Formula & Symmetry & Case & Functional & Remark & Result \\
\hline
rhombohedral Bi$_{2}$Te$_{3}$ & R-3m & Sb replacing Bi, under the most favourable growth conditions for the dopant, Δμ_Sb = 0 eV and Δμ_Bi = -0.34 eV relative to the elemental phases & r2SCAN+rVV10 with HSE06 band edges & the defect may not keep this charge in a larger cell; not checked against measurements & formation energy with Fermi level at valence band top (charge -2) 2.67 eV \\
zincblende AlP & - & B replacing P, under the most favourable growth conditions for the dopant, Δμ_B = -0.13 eV and Δμ_P = -1.49 eV relative to the elemental phases & r2SCAN with HSE06 band edges & not checked against measurements & formation energy with Fermi level at valence band top (charge +2) 3.44 eV; formation energy with Fermi level at valence band top (charge +1) 2.91 eV \\
OZn & - & P replacing O, under the most favourable growth conditions for the dopant, Δμ_P = -0.73 eV and Δμ_O = -3.28 eV relative to the elemental phases & r2SCAN with HSE06 band edges & an unsure finite-size correction; not checked against measurements & formation energy with Fermi level at valence band top (charge +7) -3.54 eV; formation energy with Fermi level at valence band top (charge +6) -3.78 eV; formation energy with Fermi level at valence band top (charge +5) -4.25 eV; formation energy with Fermi level at valence band top (charge +3) -1.87 eV; formation energy with Fermi level in mid gap 1.95 eV \\
Al7BN8 & Cm & interstitial Ar, an ordered alloy, with the pure elements as reservoirs & HSE06 & a lower state may be missing; the guest may have taken a host atom's site; not checked against measurements & formation energy with Fermi level at valence band top (charge +3) 2.00 eV; formation energy with Fermi level at valence band top (charge +2) 3.08 eV \\
tetragonal AlInP$_{2}$ & P-4m2 & Mg interstitial, under the most favourable growth conditions for the dopant, Δμ_Mg = -0.87 eV relative to the elemental phase & r2SCAN with HSE06 band edges & a lower state may be missing; the guest may have taken a host atom's site; not checked against measurements & formation energy with Fermi level at valence band top (charge 0) 3.53 eV \\
wurtzite BeO & P63mc & Bi on Be's site, in the growth that favours it most, with chemical potentials relative to the elements of 0 eV for Bi and -3.81 eV for Be & r2SCAN with HSE06 band edges & not converged with the cell's size; not checked against measurements & formation energy with Fermi level at valence band top (charge +1) 2.79 eV; formation energy with Fermi level at valence band top (charge 0) 9.19 eV; formation energy with Fermi level at valence band top (charge -1) 16.20 eV; formation energy with Fermi level at valence band top (charge -2) 23.96 eV; formation energy with Fermi level in mid gap 7.58 eV \\
antiferroelectric O$_{3}$PbZr & - & Ru interstitial, under the most favourable growth conditions for the dopant, Δμ_Ru = 0 eV relative to the elemental phase & r2SCAN with HSE06 band edges & a lower state may be missing; not checked against measurements & formation energy with Fermi level at valence band top (charge -2) 9.41 eV; formation energy with Fermi level at valence band top (charge -4) 16.79 eV; formation energy with Fermi level in mid gap 2.43 eV \\
cubic AlGa$_{3}$P$_{4}$ & P-43m & Ni replacing Al, chemically ordered alloy, growth conditions giving the lowest formation energy, Δμ(Ni) = -0.66 eV, Δμ(Al) = -1.19 eV with respect to elemental Ni and Al & r2SCAN with HSE06 band edges & an unsure finite-size correction; not checked against measurements & formation energy with Fermi level at valence band top (charge -3) 6.52 eV \\
tetragonal Al$_{2}$AsSb & P-4m2 & Cu replacing Al, chemically ordered alloy, growth conditions giving the lowest formation energy, Δμ(Cu) = -0.11 eV, Δμ(Al) = -0.48 eV with respect to elemental Cu and Al & r2SCAN+rVV10 with HSE06 band edges + a polaron self-interaction correction & not checked against measurements & formation energy with Fermi level at valence band top (charge -1) 2.19 eV; formation energy with Fermi level in mid gap 1.53 eV \\
α-quartz GeO$_{2}$ & P3$_{1}$21 & Gd replacing Ge, under the most favourable growth conditions for the dopant, Δμ_Gd = -8.48 eV and Δμ_Ge = -3.08 eV relative to the elemental phases & r2SCAN with HSE06 band edges & not converged with the cell's size; an unsure finite-size correction; the guest's 4f shell is frozen; not checked against measurements & formation energy with Fermi level at valence band top (charge +3) -0.02 eV \\
beta-F$_{3}$Y & - & P interstitial, chemical potentials referenced to the elemental phases & HSE06 & a lower state may be missing; an unsure finite-size correction; not checked against measurements & formation energy with Fermi level at valence band top (charge +5) -16.41 eV \\
greenockite (CdS) & - & Pd replacing Cd, under the most favourable growth conditions for the dopant, Δμ_Pd = -0.16 eV and Δμ_Cd = -0.79 eV relative to the elemental phases & r2SCAN+rVV10 with HSE06 band edges & the defect may not keep this charge in a larger cell; not checked against measurements & formation energy with Fermi level at valence band top (charge +2) 1.73 eV \\